First-principles data

Calculations on an F atom (no bond to the surface; accepting 2 H bonds from N) of reacted ClF3 (split into ClF2 (with no bond to the surface) and F (on H)) on NH$_2$-terminated AlN(0001) with NH$_3$ replacing NH$_2$ on one in four of the top Al atoms (coverage 1.00 × 10¹⁴ cm⁻²) with r²SCAN on r²SCAN+rVV10 geometries (remark: the slab has an unscreened polarization field; other products may be lower) yield a F Bader charge (ground state) of -0.67 e, a final-state Bader charge of F, including the core-hole charge of 0.00 e and a number of electrons gained by the adsorbate on core-hole formation from Bader analysis, which overestimates the charge transfer of 0.12.
Calculations on an O atom (bonded to 4 Zn; 3.10 Å from the defect) at an O vacancy holding one H (charge +1; as H on metal; the missing O was bonded to 1 In and 2 Zn; nearest metals Zn at 1.7 Å, Zn at 1.7 Å, Zn at 2.8 Å, In at 3.0 Å and In at 3.3 Å) in amorphous oxide with a metal composition of In:Ga:Zn = 1:1:4 with LAK on r²SCAN geometries (remark: such values missed their lab check; a learned potential made the glass; includes a lasting rearrangement of the glass) yield a ¹⁷O quadrupole coupling constant (C_Q) of -0.79 MHz.
With rev-vdW-DF2, we obtain for the band of the Hf-O stretch of O bonded to Hf and two Zn (mixed with the symmetric Zn-O stretch of O bonded to Hf and two Zn; one mode per cell) at the reacting site after the step O-H* + O-HfCl3* → (O)2HfCl2* + HCl (earlier: HfCl4 binds at O-H and loses Cl as HCl) on a-InGaZnO$_4$ surface at a coverage of 6.9 OH/nm² (1.2 nm² surface cell) (remark: not checked against measurements; one small patch, and a learned potential made the glass; the product may have lower forms) an out-of-plane IR intensity per cell of 45 km/mol.
Calculations on the step CH$_3$CH$_2$OH* → CH$_3$CHOH* + H* on DMPD-precovered Ru(0001) (1.3 DMPD/nm²) (1.59 nm² cell, dmpd: 2,4-dimethylpentadienyl) with r²SCAN+rVV10//rev-vdW-DF2 (remark: not checked against measurements) yield a ΔE$_r$ (each adsorbed species calculated separately) of -0.28 eV.
With DD-RSH-CAM, we obtain for As on Y's site in YAl3N4 [Cm] (an ordered alloy) a d$_{NN}$(As–N) at q = -2 of 1.89 Å and a distance of the As atom from the lattice site, charge -2 of 0.57 Å.
Calculations on AlAs (space group F-43m) doped with 6.8×10²⁰ cm⁻³ Cd occupying 3.12% of the Al sublattice (periodically doped with neutral impurities, r2SCAN cell parameters from before doping, excluding SOC) with TASK on r²SCAN geometries (remark: not checked against measurements) yield a dopant-induced energy shift of the lowest-lying state split from the valence-band edge of -0.413 eV, a spectral weight of the lowest VBM-derived level of 17 %, an energy shift upon doping of the second-lowest component of the split valence band maximum of 0.157 eV and a spectral weight of the second-lowest VBM-derived level of 81 %.
With r2SCAN, we obtain for interstitial F in bixbyite In2O3 [Ia-3] (charge -1, C3 symmetry, local vibrational mode: the highest of 2, mostly of atoms other than the defect's F, 2-fold degenerate) (remark: may lie within the host's longitudinal optical band) a proportion of the vibrational mode's kinetic energy carried by an O neighbour 2.45 Å away from the F of the defect (greatest share of 3 such neighbours) of 0.18, a proportion of the vibrational mode's kinetic energy carried by an O neighbour 2.45 Å away from the F of the defect (2nd greatest share of 3 such neighbours) of 0.18, a kinetic energy distribution (KED) fraction for the 3rd most contributing of 3 O atoms located 2.45 Å from the defect F of 0.17, a mode kinetic energy fraction on the top contributor of 3 nearby O atoms of 0.07, a mode kinetic energy fraction on the 2nd-largest contributor of 3 nearby O atoms of 0.07 and a modal KE fraction (nearby O, 3rd highest value of 3) of 0.07.
With PBEsol ΔSCF on r²SCAN+rVV10 geometries, we obtain for a surface Ta atom (bonded to 4 N, and to C of the adsorbate; 0.7 Å below the adsorbate-free surface's top heavy atom; one of 2 alike) beside reacted CF (split into C (on N and Ta) and F (on Ta)) on clean, distorted cubic TaN(100) surface (coverage 0.65 × 10¹⁴ cm⁻²) (remark: its lab check passed, but had no case like this; the thin slab distorts; the surface is metastable, as it has a lower form; the slab is probably too thin, so it may be 0.4 eV off; its calibration, in a metal, may not carry over; other products may be lower) an E$_B$(Ta 4f7/2) (E$_F$ = 0, calibrated to one experimental line) of 23.45 eV.
With r²SCAN+rVV10, we obtain for the reaction As(CH3)3(g) → As(CH3)2* + CH3* (dissociative adsorption) at the two atoms of one dimer (bare As and bare As) on clean GaAs(001) with the c(4×4)β reconstruction (for the centre dimer of a block in a cell of 1.28 nm²) (remark: the saddle covers only part of the step; the saddle may be that of another motion) a ΔZPE‡ (transition state minus adsorbed state) of -0.18 eV and a change in the transition-state energy on including ZPE, versus separated reactants of -0.16 eV.
With LAK with a full core hole on r²SCAN geometries, we obtain for an O atom (neighbours Ga at 1.92 Å (which has 4 O), Ga at 2.15 Å (5 O), In at 2.17 Å (5 O), In at 2.26 Å (6 O)) in amorphous oxide with a metal composition of In:Ga:Zn = 2:3:1 (defect-free, melt-quenched sample 7, broadened by 1 eV, energy scale aligned to the experimental peak of ZnO) (remark: such values missed their lab check; a learned potential made the glass) an O K-edge absorption threshold (taken at a cross-section of 0.25 Mb) of 532.02 eV, an O K-edge XAS intensity-weighted average energy (IWAE, 528–548 eV) of 538.59 eV, an O K-edge XANES peak energy (peak 1 of 4) of 533.5 eV, an O K-edge absorption peak energy (2nd of 4 peaks) of 537.8 eV, an O K-edge absorption peak energy (3rd of 4 peaks) of 541.8 eV and an O K-edge XAS peak position (4th of 4 peaks) of 546.4 eV.
Calculations on gaseous ZrCp2 (name: bis(cyclopentadienyl)zirconium) with G0W0@ωB97X-D3(BJ)//ωB97X-D3(BJ) (remark: not checked against measurements) yield an ionisation energy of occupied level 1, counted from the highest, degenerate levels grouped of 5.3 eV, an ionisation energy of occupied level 2, counted from the highest, degenerate levels grouped of 8.3 eV, an ionisation energy of occupied level 3, counted from the highest, degenerate levels grouped of 8.6 eV, an ionisation energy of occupied level 4, counted from the highest, degenerate levels grouped of 8.9 eV, an ionisation energy of occupied level 5, counted from the highest, degenerate levels grouped of 9.1 eV and an ionisation energy of occupied level 6, counted from the highest, degenerate levels grouped of 12.4 eV.
Calculations on an O atom (bonded to 4 Zn at 1.92 to 2.02 Å) in a-InZnO (In:Zn = 1:3) (defect-free, melt-quenched sample 6) with r²SCAN with semicore states (remark: such values missed their lab check; a learned potential made the glass; the sign means little, as η is near 1) yield a ¹⁷O quadrupole coupling constant (C_Q) of -2.70 MHz.
With HSE06, we obtain for a defect pair of an Ag dopant on a Zn site and a N dopant on an O site in wurtzite ZnO [P6$_3$mc, #186] (charge -1, spin 1/2, about C3v symmetry, nucleus: O with 4 Zn at 1.95 to 1.99 Å, 3.29 Å from the atom with the most spin, mean of 6 alike) an oxygen-17 hyperfine interaction tensor eigenvalue closest to zero of 1.31 MHz, a principal component of A(¹⁷O) with the second-largest magnitude of 1.77 MHz, a principal component of A(¹⁷O) with the largest absolute value of 1.92 MHz and a core spin-polarisation contribution to A$_{iso}$(¹⁷O) of -0.08 MHz.
Calculations on an O atom (bonded to 3 In and 1 Zn at 1.97 to 2.36 Å) in a-InZnO (In:Zn = 5:1) (defect-free, melt-quenched sample 6) with LAK on r²SCAN geometries (remark: such values missed their lab check; a learned potential made the glass) yield a ¹⁷O quadrupole coupling constant (C_Q) of 3.95 MHz.
Calculations on Co_i in amorphous Na$_2$Si$_2$O$_5$ (total charge +2, sample mean over the set of cells) with r2SCAN (remark: not checked against measurements; a learned potential made the glass; a lower path may be missing) yield an E$_m$ for migration 10 Å away from the lowest-energy site of 2.08 eV.
Calculations on the reaction SiHCl3* → SiHCl2* + Cl* on Si-terminated tetragonal MoSi2(112) precovered with 3.6 (Cp) per nm² (supercell area of 1.65 nm²) with RPBE//rev-vdW-DF2 (remark: the barrier may be too high, as the path starts above the reactants' lowest state; the layer rearranges into a higher form than its reference, and a lower one may exist; the search may have missed a lower arrangement of the layer; DFT didn't follow the whole path) yield an apparent activation barrier, referenced to the gas-phase reactant of 3.32 eV.
With r2SCAN, we obtain for 2 F at a regular As–As bond near the interface of Al$_2$O$_3$ on GaAs(001) with an As-terminated surface (at a depth of 1.0 Å in GaAs, measured from interface 1 between its upper As-terminated (001) face and Al$_2$O$_3$) (remark: one site in one model; shallow levels aren't counted; the passivant doesn't stay bonded at the defect; the defect moves or rebonds away from this site) a charge state stable throughout the band gap of GaAs of -2 e.
Calculations on a shorted capacitor of polar (Pca21) HfO2 (111) between Co(0001) electrodes (6 cation planes thick, hcp Co strained to fit the film, abrupt single-domain model, polarization counted from cubic fluorite) with PBEsol on r²SCAN+rVV10 geometries (remark: the same calculation in HSE06 missed its lab check; an electrode reconstructed) yield an electron Schottky barrier height with polarization pointing away from the interface of 1.71 eV, a conduction-band offset from the electrode Fermi level (P toward the interface) of 1.81 eV, a Φ$_p$ (P pointing away from the interface) of 2.66 eV and a hole Schottky barrier height with polarization pointing toward the interface of 2.57 eV.
With r²SCAN on HSE06 geometries, we obtain for a defect pair of a Hf dopant on an Y site and a N dopant on an O site in C-type Y$_2$O$_3$ (charge +1, spin 1/2, on the Y site with 6 O at a mean 2.28 Å, about C1 symmetry, nucleus: O with 1 Hf at 2.11 Å and 3 Y at 2.36 to 2.38 Å, 2.77 Å from the atom with the most spin) an oxygen-17 quadrupole coupling constant (QCC) of 1.09 MHz and a site spin magnetisation (Voronoi-cell integration) of 0.056 electrons.
With ωB97M-V//ωB97X-V, we obtain for gaseous RuH(OH)Cl4 (remark: the singlet is spin-contaminated, so the true gap may be twice this; a structure keeps a stray imaginary mode; spin-contaminated; a species has a lower, rearranged form) a singlet energy relative to the triplet of 18.3 kJ/mol.
With r²SCAN+rVV10, we obtain for polar orthorhombic ZrO$_2$ (space group 29) with cation-site Nd at 6.25% and compensating O vacancies on 1.56% of the O sublattice (coherent with the (111) plane of the polar phase at +2% biaxial strain, in its own most stable orientation, one SQS supercell (Zr$_{30}$Nd$_2$O$_{63}$)) a crystal volume per cation-sublattice site of 35.20 Å^3 and a mean in-plane stress (tensile positive) of 5.7 GPa.
Calculations on Zr on Hf's site next to Zr on Hf's site in monoclinic HfO2 [P21/c] (charge -1, spin 1/2, about C1 symmetry, nucleus: Hf with 7 O at 2.05 to 2.25 Å, 5.76 Å from the atom with the most spin) with PBEsol on HSE06 geometries (remark: hardly checked against measurements for such a metal; the isotropic part lacks core polarization) yield a ¹⁷⁷Hf isotropic hyperfine parameter a$_{iso}$ of 14.7 MHz and a dipolar ¹⁷⁷Hf hyperfine coupling constant T (A∥ = a$_{iso}$ + 2T) of -0.44 MHz.
With harmonic transition-state theory on rev-vdW-DF2, we obtain for H atom transfer from adsorbed CHNH$_2$ to the Al-terminated NiAl(100) surface, leaving CNH$_2$* (remark: this method missed its lab check on barriers) a decadic logarithm of the forward rate coefficient in s⁻¹ at 200 °C of 0.9, a decadic logarithm of the forward rate coefficient in s⁻¹ at 300 °C of 3.2, a decadic logarithm of the forward rate coefficient in s⁻¹ at 400 °C of 4.9 and a log10 of the reverse reaction rate per site in s⁻¹ at unit coverages and 300 °C of 6.6.
Calculations on the band of the bend of OH bonded to Si (mixed with the motion of the slab's own bonds; the lower in wavenumber of 2 such; one mode per cell) at the reacting site after the step O-HfBr3* + NH3 → O-HfBr2(NH2)* + HBr (earlier: HfBr4 binds at O-H and loses Br as HBr) on low-cristobalite SiO$_2$(101) (single-silanol coverage: 4.9 nm⁻²) (1.6 nm² surface cell) with r²SCAN+rVV10 (remark: not checked against measurements; the product may have lower forms; less sure, as it couples to atoms that were held) yield an out-of-plane IR intensity per cell of 97 km/mol.
Calculations on an Ir dopant on a Zr site in m-ZrO$_2$ (charge +2, spin 3/2, about C1 symmetry, nucleus: Zr with 7 O at 2.04 to 2.25 Å, 3.23 Å from the atom with the most spin) with PBEsol on HSE06 geometries yield a site spin magnetisation (Voronoi-cell integration) of 0.004 electrons.
Calculations on an O atom (neighbours Ga at 1.84 Å (which has 5 O), Ga at 1.87 Å (5 O), Zn at 1.94 Å (5 O); 2.4 Å from the defect) at interstitial H (charge -1; as H on metal; nearest metals In at 1.8 Å, Ga at 2.5 Å, Zn at 2.7 Å, In at 3.0 Å and Ga at 3.1 Å) in amorphous oxide with a metal composition of In:Ga:Zn = 3:2:1 with HSE06 ΔSCF on r²SCAN geometries (remark: not checked against measurements; a learned potential made the glass; usually not the lowest form at this charge; without the cell's charged background, about 0.2 eV higher per unit of positive charge) yield a ΔBE(O 1s) relative to the O mean in the defect-free film of -0.48 eV.
With RPBE//rev-vdW-DF2, we obtain for Mo(CH$_2$CHCHCH$_2$)$_3$* → Mo(CH$_2$CHCHCH$_2$)$_2$(CH$_2$CHCCH$_2$)* + H* on Mo(110) with 11.4 × 10¹⁴ H atoms/cm² present beforehand (supercell area of 1.75 nm²) (remark: the reactant is unbound in this method, so this means little) an activation energy from the adsorbed reactant of 0.61 eV.
Calculations on a vacuum-separated ZrO$_2$ ($\bar{1}$11) slab containing 6 cation layers and constructed from the monoclinic structure (space group P21/c) (no surface passivation, Ba incorporated on Zr sites of the second cation layer from the top, 1 per 44 Å² cell along with 1 oxygen vacancy) with r²SCAN on r²SCAN+rVV10 geometries (remark: the same calculation in r2SCAN+rVV10 missed its lab check) yield an energy change on moving Ba out of the middle of the film, negative if favorable of -0.306 eV per Ba.
Calculations on Al(CH3)2Cl adsorbed on Al-terminated Al3Ta(110) precovered with 8.6 CH3 per nm² (1.4 nm² cell) with optB88-vdW//rev-vdW-DF2 (remark: the same calculation in rev-vdW-DF2 missed its lab check on clean surfaces; the layer has a lower arrangement that the search missed; it binds differently on the clean surface) yield an adsorption energy relative to that on the clean surface (positive = destabilized) of 0.78 eV.
Calculations on Os on Ge's site in rutile GeO2 [P42/mnm] (charge +2) with r2SCAN (remark: such values missed their lab check) yield an average initial-state O 1s core-level shift (CLS, binding-energy scale) from pristine bulk for 4 atoms in the shell 1.9 Å from the defect center, lower in value of the shell's 2 environments of 1.66 eV, a mean O 1s BE shift vs. defect-free bulk in the initial-state approximation (2 atoms 1.9 Å from the defect centre, higher-valued of 2 groups at this distance) of 2.04 eV, a Ge 2p binding-energy shift from the defect-free crystal in the initial-state approximation (average of 2 atoms 3.0 Å from the defect center) of 0.56 eV, an O 1s binding-energy shift from the defect-free crystal in the initial-state approximation (average of 4 atoms 3.3 Å from the defect center) of 0.57 eV, an O 1s binding-energy shift from the defect-free crystal in the initial-state approximation (average of 3 atoms 3.5 Å from the defect center) of 0.58 eV and a Ge 2p binding-energy shift from the defect-free crystal in the initial-state approximation (average of 2 atoms 3.5 Å from the defect center) of 0.73 eV.
Calculations on the reaction AlI3* → AlI2* + I* on Al-terminated γ-TiAl(110) precovered with 17.5 Al per nm² (supercell area of 1.37 nm²) with r²SCAN+rVV10//rev-vdW-DF2 (remark: the same calculation in rev-vdW-DF2 missed its lab check on clean surfaces' barriers; the slab's lower magnetic state isn't used) yield an activation energy from the adsorbed reactant of 0.24 eV and an apparent activation barrier, referenced to the gas-phase reactant of -1.60 eV.
Calculations on the band of the rock of GeH3 bonded to Sn (2 modes per cell) at the reacting site after the step Ge2H6(g) → GeH3* + GeH3* (at the two atoms of one dimer (bare Si and bare Sn)) on Si(001)-2×1 with adsorbed H on all spectator sites (2.4 nm² surface cell) with rev-vdW-DF2 (remark: the product may have lower forms) yield an intensity-weighted mean harmonic frequency of 415 cm^-1.